formula & symmetry & case & method & electron affinity χ [eV] \\
\hline
tetragonal CdTeMoO6 & P-42_1m & atomically thin sheet, 2-layer & DFT (PBE) & 4.76 \\
triclinic As2S3 & P-1 & atomically thin sheet, 1-layer slab & HSE06@PBE & 3.11 \\